Crystal, Case, Functional, Remark, Result
initially clean wurtzite ZnO(10-10) surface after adsorption of 6.0 HF molecules per nm², lateral cell area of 1.34 nm², HSE06//r2SCAN+rVV10, "a rebuilt layer, which a real surface needn't reach", Ev of the slab relative to E_vac -7.69 eV; conduction band minimum of the slab relative to vacuum -5.06 eV
the aqueous equilibrium [TaO(OH)3(H2O)2] + CH3O3S⁻ + H⁺ ⇌ [Ta(CH3O3S)(OH)4(H2O)] + H2O, "ligand, in any protonation state: methanesulfonate", r2SCAN-D4/SMD//B3LYP-D4 with no outer waters and a literature proton hydration energy, "not checked against measurements, and ωB97M-V/SMD's mean absolute error on binding constants is 8.1 log units", common logarithm of the reaction equilibrium constant at 25 °C 5.2
vapor-phase abstraction reaction of NiCl2 with hydrogen atoms producing NiCl and HCl, -, PBE0-D3(BJ)//ωB97X-D3(BJ), the same calculation in ωB97M-V missed its lab check on activation energies; the saddle lies below the separated products, ΔH‡(298 K) relative to separated reactants on the doublet surface -134.8 kJ mol⁻¹
ZnTe, "N_Te–H_i, charge 0, C3v symmetry, atom: the defect's H, with 1 N as neighbours", DFT-r2SCAN, -, largest wavenumber from the one-atom partial Hessian (rest of the lattice frozen) 3238 1/cm; single-atom vibrational frequency along the axis of intermediate stiffness with all other atoms frozen 831 1/cm; lowest vibrational wavenumber from the single-atom partial Hessian (all other atoms frozen) 830 1/cm
CO2(a) → CO(a) + O(a) on the Mo(110) surface with a preadsorbed oxygen density of 10.7 atoms/nm², simulation cell of 1.12 nm² in the surface plane, harmonic transition-state theory on rev-vdW-DF2, this method missed its lab check on clean surfaces' barriers; the layer has a lower arrangement that the search missed, "200 °C forward rate constant, log10(k/s⁻¹) 11.4; 300 °C forward rate constant, log10(k/s⁻¹) 11.7; 400 °C forward rate constant, log10(k/s⁻¹) 11.9; log₁₀(k_−1/s⁻¹), reverse step, per site with θ = 1 for each reacting adsorbate, T = 300 °C -5.0"
the reaction CH3CHCH* → CH3CCH* + H* on Al-terminated RuAl(100), -, rev-vdW-DF2, -, "d(C–H) at the transition state for the bond being cleaved 1.86 Å; transition-state imaginary-mode wavenumber with immobile slab atoms, sign dropped 607 1/cm; Bader charge on the adsorbate in the transition state (net) -2.15 e; zero-point energy contribution to the forward activation barrier -0.17 eV"
"silylated alpha-cristobalite SiO2 (101) surface, 2.4 O-SiMe3 and 2.4 OH per square nanometer", "etch step (*O)Si(CH3)3 + COF2(g) → (*O)SiF(CH3)2 + CH3(COF)(g) (COF2 replacing CH3), lateral cell area of 1.63 nm²", transition-state theory on HSE06-D3(BJ)//r2SCAN+rVV10, r2SCAN+rVV10 missed its lab check on barriers; the saddle may be that of another motion, log10 of the rate per empty site in s⁻¹ for gas-phase reactant at 1 Torr crossing the barrier at 25 °C -24.4; log10 of the rate per empty site in s⁻¹ for gas-phase reactant at 1 Torr crossing the barrier at 250 °C -13.9; log10 of the rate per empty site in s⁻¹ for gas-phase reactant at 1 Torr crossing the barrier at 600 °C -8.1; log10 of the kinetic constant in s⁻¹ for the adsorbed molecule passing over the barrier at 25 °C -17.5; log10 of the kinetic constant in s⁻¹ for the adsorbed molecule passing over the barrier at 250 °C -5.4; log10 of the kinetic constant in s⁻¹ for the adsorbed molecule passing over the barrier at 600 °C 1.0
hydrogen–titanium neutral-atom pair in isolation, "unrestricted formalism, lowest electronic state obtained", scalar-relativistic Hartree-Fock, unlike r2SCAN's, N↑ − N↓ at 0.2 Å separation 5; N↑ − N↓ at 0.25 Å separation 1; N↑ − N↓ at 0.3 Å separation 1; N↑ − N↓ at 0.35 Å separation 1; N↑ − N↓ at 0.4 Å separation 1; N↑ − N↓ at 0.45 Å separation 1
"indium gallium oxide (amorphous, 2 In per 1 Ga)", "In atom (bonded to 6 O; 3.52 Å from the defect) at interstitial H (charge -1; as H on metal; nearest metals In at 1.8 Å, In at 2.2 Å, Ga at 2.3 Å, In at 2.6 Å and Ga at 3.5 Å)", DFT-r2SCAN, "such values missed their lab check, which had only other elements; a learned potential made the glass; usually not the lowest form at this charge", QCC C_Q for In-115 129 MHz; asymmetry parameter of the nuclear quadrupole interaction 0.80
OH-terminated a-WO3 (4.1 OH/nm²) as a model for tungsten native oxide, "reaction O-H* + HfCp2Me2 → O-Hf(C5H5)2Me* + CH4 (HfCp2Me2 = bis(cyclopentadienyl)dimethylhafnium), surface cell area 1.46 nm², p = 10 Pa", transition-state theory on optB88-vdW//r2SCAN+rVV10, r2SCAN+rVV10 missed its lab check on sticking probabilities; a lower path may exist; one patch of a glass that a learned potential made, "Arrhenius activation energy of the reaction from the adsorbed state at 250 °C 0.10 eV; log10 of the surface reaction rate constant relative to the adsorbed state, k in s⁻¹, T = 250 °C 10.9; lg(k_rev/s⁻¹), T = 250 °C -11.7; log10 γ (γ = reaction probability per collision) at 250 °C 0.0"
gas-phase dissociative electron attachment e⁻ + Ir(acac) → Ir⁻ + acac, acac: acetylacetonato, B2GP-PLYP-D3(BJ)//ωB97X-D3(BJ), not checked against measurements, thermochemical threshold Eth(0 K) 1.87 eV
β-Si3N4 (0001) slab with 6.0 surface NH2 and 6.0 surface NH per square nanometer, "etch step (*N)2(*NH)Si(NH2) + HF(g) + NH3(g) → (*N)2SiF(NH2)···*NH2 + NH3(g) (HF adding across the Si-N back bond (to *NH), with NH3 as the proton's relay), lateral cell area of 1.50 nm²", r2SCAN+rVV10, -, bond distance of the new Si–F bond in the final state 1.75 Å; bond distance of the new N–H bond in the final state 1.04 Å
gas-phase ion-pair formation e⁻ + HfCl3(NHtBu) → HfCl3⁻ + NHtBu⁺ (rearranged) + e⁻, -, PBE0-D3(BJ)//ωB97X-D3(BJ), not checked against measurements, thermochemical threshold Eth(0 K) 8.19 eV
"two H at a single O vacancy site in amorphous In Ga Zn oxide with In, Ga and Zn in the atomic ratio 3:1:1", site-averaged, DD-PBE0, a learned potential made the glass; not checked against measurements, "transition level (+2/0) below Ec -0.52 eV; (+2/0) charge transition level below the conduction band minimum, after any downhill hop in each charge state -0.36 eV"
the gas-phase reaction AlH2(OiPr) → AlH + iPrOH, -, PBE0-D3(BJ), not checked against measurements, one-step activation enthalpy at 298 K 280.2 kJ mol⁻¹; entropy of activation at 298 K and 1 bar (one step) 7 J/(mol K)
amorphous Al2O3 with 7.2×10¹⁴ OH/cm², "reaction O-H* + SiHCl3 → O-SiHCl2* + HCl, surface cell area 1.11 nm², p = 10 Pa", transition-state theory on rev-vdW-DF2//r2SCAN+rVV10, this method missed its lab check on sticking probabilities; includes a surface proton's move; one patch of a glass that a learned potential made; other bonds change too; the slab has a lower form, "log10 of the site-normalized net reaction rate in s⁻¹ at 150 °C, with competing channels neglected 4.3; log10 of the site-normalized net reaction rate in s⁻¹ at 250 °C, with competing channels neglected 4.2; log10 of the site-normalized net reaction rate in s⁻¹ at 350 °C, with competing channels neglected 3.9; log10 of the site-normalized net reaction rate in s⁻¹ at 450 °C, with competing channels neglected 3.4"
gaseous Nb(OH)4⁻, "singlet, anion of: tetrahydroxoniobium", PBE0-D3(BJ)//ωB97X-D3(BJ), -, electronic energy of the triplet state with respect to the singlet state 0.07 eV
bare (101) surface of anatase TiO2, "surface Ti atom (bonded to 5 O, and to O of the adsorbate; 0.7 Å below the adsorbate-free surface's top heavy atom; one of 2 alike) beside reacted hexafluoroacetylacetone (enol) (split into C5HF6O2 (on Ti) and H (on O)), at a coverage of 0.86/nm²", PBEsol ΔSCF on r2SCAN+rVV10 geometries, "its lab check passed, but had no case like this; its calibration, in a metal, may not carry over; other products may be lower; less sure, as electrons probably drifted into a level that the hole pulls down; less sure for a transition metal in a compound", Ti 2p3/2 XPS peak position on a binding-energy scale zeroed at the adsorbate-free surface's vacuum level and calibrated with one measured line 462.94 eV
"nitrogen incorporated in place of oxygen in an amorphous oxide of In, Ga and Zn in the atomic ratio 1:2:1", "fourfold O site in the pristine host, with Zn at 1.99 Å, In at 2.16 and 2.23 Å, and Ga at 2.18 Å", DFT-r2SCAN, "a learned potential made the glass; not checked against measurements, and a related check on crystals missed; one site in one model", "incorporation energy of ½N2 into the O vacancy (initial charge 0, final charge -1, Fermi energy at the CBM, negative if exothermic) 0.41 eV; incorporation energy of ½N2 into the O vacancy (initial charge +2, final charge -1, Fermi energy at the CBM, negative if exothermic) 0.06 eV"
an isolated pair of neutral Pd and Tl atoms, "lowest electronic state found, the interaction energy over the bare nuclei's repulsion", scalar-relativistic r2SCAN, not checked against measurements, screening function at r = 0.4 Å 0.0617; screening function at r = 0.45 Å 0.0485; screening function at r = 0.5 Å 0.0388; screening function at r = 0.6 Å 0.0259; screening function at r = 0.7 Å 0.0174; screening function at r = 0.8 Å 0.0118
Si at the Σ3 (112)[1-10] symmetric tilt grain boundary in fcc Rh, "substituting for Rh, 2.83 solute atoms per nm²", LAK + Landauer transport, the same calculation in r2SCAN missed its lab check on pure metals' clean boundaries; may not be converged, change in specific resistance relative to the clean grain boundary 0.114 fΩ m²; RA 0.461 fΩ m²; average reflection probability R 51.8 %; specific Landauer conductance (per unit area) 1.123 ×10¹⁵ S/m²
bare W(110), "reaction Mo(CO)6 → Mo(CO)5* + CO* at a full inhibitor layer of benzaldehyde (bound by benzaldehyde → C7H5O* + ½ H2; 2.0 per nm²), 1.48 nm² cell, gas at 10 Pa", transition-state theory on r2SCAN+rVV10, "not checked against measurements; from a constrained structure, not a true saddle; with estimated vibrations", "Arrhenius activation energy of the reaction from the adsorbed state at 250 °C 0.84 eV; log10(A / s⁻¹) for the reaction from the adsorbed state at 250 °C 13.1; log10 of the surface reaction rate constant relative to the adsorbed state, k in s⁻¹, T = 250 °C 5.0; lg(k_rev/s⁻¹), T = 250 °C -4.7; log10 γ (γ = reaction probability per collision) at 250 °C -7.7"
amorphous In-Zn oxide (In:Zn = 1:3), "O atom (bonded to 1 In and 2 Zn; 3.53 Å from the defect) at interstitial H (charge -1; as H on metal; nearest metals In at 2.0 Å, In at 2.1 Å, Zn at 2.4 Å, Zn at 2.6 Å and Zn at 2.7 Å)", DFT-r2SCAN, such values missed their lab check; a learned potential made the glass; usually not the lowest form at this charge, nuclear quadrupole coupling constant C_Q of ¹⁷O 3.76 MHz; asymmetry parameter of the nuclear quadrupole interaction 0.80
bare Ir(111), "F atom (bonded to Ir of the surface; one of 2 alike) of reacted F2 (split into 2 × F (on Ir)), coverage 0.98 per nm²", r2SCAN ΔSCF on r2SCAN+rVV10 geometries, "its lab check passed, but had no case like this; other products may be lower", "F 1s binding energy (referenced to the Fermi level, calibrated to one measured line) 681.72 eV"